With r2SCAN+rVV10//rev-vdW-DF2, we obtain for CrB-type ZrAl in Cmcm an enthalpy of formation at 298 K (harmonic approximation) of -0.527 eV/atom.
Calculations on SiClF₂* → SiClF* + F* on the Si-terminated (101̄1) surface of hexagonal MoSi₂ with optB88-vdW//rev-vdW-DF2 (remark: not checked against measurements) yield a reaction energy with each species adsorbed separately of -0.16 eV.
With ωB97M-V//r2SCAN+rVV10, we obtain for HBr adsorbed on α-cristobalite SiO₂(101) with 2.4 × 10¹⁴ OSiMe3 and 2.4 × 10¹⁴ OH per cm² (coverage 0.61 per nm², intact) (remark: not checked against measurements; one of several forms of this termination) an energy of adsorption, negative when adsorption is favorable of -0.42 eV.
With r2SCAN on r2SCAN+rVV10 geometries, we obtain for a Ta atom (bonded to 5 N, and to O of the surface) of intact adsorbed Ta(NMe2)5 on OH/H-terminated Si(100)-(2×1) (one of each per dimer, all OH on the same side of the dimer row) (coverage 0.85 per nm²) a Bader charge on Ta in the ground state of 2.61 e, a Ta Bader charge (core-hole state, incl. hole charge) of 2.32 e and an increase in the adsorbate's Bader electron population with the core hole (an overestimate of the charge transfer) of 0.13.
Calculations on the second transition state in the aqueous cleavage of the Si-O bond of Si(OSiH3)(OH)2-OSiH3 (a cluster model of SiO2) by two HF (3 further explicit waters, etchant at 1 mol/L, its parts already together, associative path; at this point: H transfer) with B3LYP-D4/C-PCM yield a Si–O_LG distance (LG: leaving group) of 1.833 angstrom and an imaginary-mode frequency νi (magnitude) of 348 1/cm.
With scalar-relativistic ωB97M-V, we obtain for an isolated system of one neutral rubidium atom and one neutral yttrium atom (lowest electronic state found, spin-unrestricted) (remark: unlike r2SCAN's) a difference between the numbers of majority- and minority-spin electrons at 0.3 Å of 2, a difference between the numbers of majority- and minority-spin electrons at 1.2 Å of 2, a difference between the numbers of majority- and minority-spin electrons at 1.3 Å of 2, a difference between the numbers of majority- and minority-spin electrons at 1.4 Å of 2 and a difference between the numbers of majority- and minority-spin electrons at 1.5 Å of 2.
With transition-state theory on r2SCAN-D4//PBE0-D3(BJ), we obtain for the gas-phase reaction Ga(NEtMe)3 + H2S → Ga(NEtMe)2(SH) + HNEtMe (remark: not checked against measurements; the reactants first form a complex; the barrier from the reactants' complex may be much higher) a log10(k_obs/s⁻¹) under pseudo-first-order conditions, 100 Pa co-reactant, 200 °C of 3.5, a log10(k_obs/s⁻¹) under pseudo-first-order conditions, 100 Pa co-reactant, 300 °C of 3.2 and a log10(k_obs/s⁻¹) under pseudo-first-order conditions, 100 Pa co-reactant, 400 °C of 2.9.
Calculations on solid Ta(NEt2)5 (molecular crystal, space group P1, 3 formula units per primitive cell, hypothetical packing copied from the Nb analogue) with rev-vdW-DF2 yield an average Ta–N bond length of 2.044 angstrom, a shortest intermolecular H···H distance of 2.08 angstrom, a shortest intermolecular C···H distance of 2.72 angstrom and a shortest intermolecular C···C distance of 3.55 angstrom.
With PBEsol + Boltzmann transport with a constant relaxation time, we obtain for tetragonal In₄PbBi₃ in I4/mcm, #140 (r2SCAN structure) (remark: the same calculation in r2SCAN missed its lab check on Hall coefficients for a constant mean free path; without dispersion, so weakly bound layers or chains may lie too far apart; so anisotropic that a polycrystal's value can lie far from the mean) a normal Hall coefficient at 295 K (low field along a, negative for n-type conduction) of 10.4 ×10⁻¹⁰ m³/C, an ordinary part of the weak-field Hall coefficient at 295 K for H//c (RH < 0 if electron-like) of 5.55 ×10⁻¹⁰ m³/C and a direction-averaged initial slope dρ_H/dB of the ordinary Hall resistivity at 295 K (negative if electron-like) of 8.78 ×10⁻¹⁰ m³/C.
With scalar-relativistic MP2, we obtain for an isolated pair of neutral Nb and W atoms (lowest electronic state found, relative to the separate atoms) (remark: not checked against measurements; lacks spin-orbit coupling, which matters here; less sure, as one determinant describes the pair poorly; far from CCSD(T), as second order isn't enough) an interatomic potential at 2 Å of -10.38 eV.
With LAK on r2SCAN geometries, we obtain for an O atom (bonded to 3 Ga; 2.71 Å from the defect) at interstitial H (charge -1; as a hydroxyl; nearest metals Ga at 2.4 Å, Ga at 2.4 Å, In at 2.5 Å, In at 2.6 Å and Ga at 3.0 Å) in amorphous In-Ga-O with In:Ga = 1:5 (remark: such values missed their lab check; a learned potential made the glass; metals trap two of the electrons, and in HSE06 such forms are almost never as stable as charge +1) a C_Q(¹⁷O) of 5.12 MHz.
With r2SCAN+rVV10, we obtain for one V atom on unsupported monolayer 1H-MoS₂ with a 21.8° tilt boundary of pentagon-heptagon pairs, Mo-Mo bonded (remark: this method missed its lab check) an adsorption energy at the most stable site, relative to the isolated atom (positive = bound) of 5.02 eV, an ETS (through-sheet penetration, free atom = 0) of -4.34 eV, an energy at the most stable site relative to bulk V of -0.11 eV, a transition-state energy for passing through the sheet, relative to bulk V of 0.57 eV, an energy at the global minimum site vs. adatom on the pristine sheet of -2.58 eV and an energy difference between the penetration transition state and an adatom on the pristine sheet, positive if the transition state is higher of -1.91 eV.
Calculations on the Σ29 symmetric tilt GB with boundary plane (730) and rotation axis [001] in face-centred cubic Rh with r²SCAN (remark: not checked against measurements) yield a work of separation, W_sep of 3.98 J/m².
Calculations on the gas-phase abstraction Ru(Me-amd)2(CO)2 + H → Ru(CH3NC(CH3)NCH2)(Me-amd)(CO)2 + H2 (Me-amd: N,N'-dimethylacetamidinate) with transition-state theory with Eckart tunneling on ωB97M-V//ωB97X-D3(BJ) (remark: not checked against measurements) yield a log10 of the bimolecular rate constant in cm³/(molecule·s) at 100 °C (high-pressure limit) of -12.8, a log10 of the bimolecular rate constant in cm³/(molecule·s) at 200 °C (high-pressure limit) of -12.4, a log10 of the bimolecular rate constant in cm³/(molecule·s) at 300 °C (high-pressure limit) of -12.2 and a log10 of the bimolecular rate constant in cm³/(molecule·s) at 400 °C (high-pressure limit) of -11.9.
Calculations on the gas-phase reaction SiH3(OMe) → SiH2 + MeOH with CCSD(T)//PBE0-D3(BJ) (remark: not checked against measurements) yield an enthalpy of activation at 298 K (one step) of 320.1 kJ mol⁻¹.
With ωB97M-V//ωB97X-D3(BJ), we obtain for the gas-phase dissociative ionization e⁻ + MoO2Cl2(SMe2) → MoOCl2(SMe2)⁺ + O + 2 e⁻ (remark: not checked against measurements) a thermodynamic threshold (T = 0 K) of 12.55 eV.
With r²SCAN, we obtain for Ru-site Ni at the [11̄0] symmetric tilt Σ3 (112) grain boundary in CsCl-type RuAl (one solute atom per 0.87 nm²) (remark: not checked against measurements; the host has moments that may be an artifact) a segregation energy at the most stable site, relative to a substitutional site in bulk RuAl (negative = favorable segregation) of 0.00 eV.
With harmonic transition-state theory on optB88-vdW//rev-vdW-DF2, we obtain for the reaction CH3N(CH2)CHCN(CH2)CH3* → CH3N(CH2)CCHN(CH2)CH2* + H* on Ni-terminated δ-Ni2Si(100) (axes b < a < c) (remark: the same calculation in rev-vdW-DF2 missed its lab check on barriers; the barrier may be too low, as DFT didn't follow the whole path) a log10 of the forward rate constant in s⁻¹ at 200 °C of 2.8, a log10 of the forward rate constant in s⁻¹ at 300 °C of 4.4, a log10 of the forward rate constant in s⁻¹ at 400 °C of 5.6 and a log10 of the backward rate constant in site⁻¹ s⁻¹ at 300 °C and unit coverages of 7.1.
With ωB97M-V/SMD//B3LYP-D4, we obtain for the transition state in the aqueous cleavage of the Ge-Si bond of GeH(GeH3)(SiH3)-SiH3 (a cluster model of SiGe) by HF2⁻ (3 further explicit waters, etchant at 1 mol/L, direct path with no adduct; at this point: Si-F forms, Ge-F forms, Ge-Si breaks and H transfer) a Wiberg bond index of the Ge–Si bond to the leaving group of 0.11, an intrinsic atomic orbital partial charge on the central germanium atom of 0.50 e, an IAO charge on the leaving Si of 0.01 e and a Wiberg bond index of the forming Ge–F bond of 0.48.
With r2SCAN on HSE06 geometries, we obtain for O on N's site in beta-Si3N4 in P63/m (charge -2, spin 1/2, on the N site with 3 Si at a mean 1.74 Å, about C1 symmetry) (remark: this charge is never the stable one) a sum of N atomic spin populations of 0.27 electrons, a sum of O atomic spin populations of 0.05 electrons and a sum of Si atomic spin populations of 0.68 electrons.
Calculations on I2/CoSi₂(111) (Si-terminated) with detailed balance with unit sticking on RPBE//rev-vdW-DF2 (remark: the same calculation in rev-vdW-DF2 missed its lab check on binding energies; some starts fell apart, so it may be short-lived) yield a log10 of the desorption rate constant in s⁻¹ at 200 °C of 10.2, a log10 of the desorption rate constant in s⁻¹ at 300 °C of 11.0 and a log10 of the desorption rate constant in s⁻¹ at 400 °C of 11.6.
Calculations on an adatom of Hf on free-standing monolayer 2H-MoTe2 with HSE (remark: the same atoms are lower as another defect; not checked against measurements) yield a neutral defect formation energy (hcp hafnium reference) of 4.52 eV.
With r2SCAN+rVV10 on rescaled rev-vdW-DF2 geometries, we obtain for substitutional B at the Ta site 1.2 Å below the Si-terminated TaSi₂(101̄2) surface (B relaxes off the site) (remark: the same calculation in rev-vdW-DF2 missed its lab check on pure metals; metastable, as the impurity lies over 1 eV lower away from the site) a substitutional impurity formation energy (μ_B set by gaseous BH₃ minus 3/2 H₂, μ_Ta by bulk solid Ta) of 2.67 eV.
Calculations on a full inhibitor layer of iodoethane (bound by EtI → C2H4* + I* + ½ H2) on clean (110) facet of W (1.48 nm² cell, 2.7 molecules per nm²) with r2SCAN+rVV10 (remark: the first product reacted further) yield an electron work function of 3.75 eV.